Calculated properties

At the HSEsol level, Co substituting for Ta in Ta2AlC MAX phase (P63/mmc) (1 in 16) shows a density of states within about 0.4 eV of the Fermi energy of 0.294 states/eV per atom.
According to HSE06, Ca9Ag18Cd2Ga16 (Cm) (middle pair) has a density of states within about 0.4 eV of the Fermi energy of 0.419 states/eV per atom.
At the r2SCAN level, Ba2SrAu3O6 (C2/m) shows a density of states within about 0.4 eV of the Fermi energy of 1.117 states/eV per atom and a mixing enthalpy with respect to R-3m BaAuO₂ and R-3m SrAuO₂ of 1.661 meV per atom.
According to r2SCAN, Pt₂AgSn₄ (R-3m) has a density of states within about 0.4 eV of the Fermi energy of 0.339 states/eV per atom.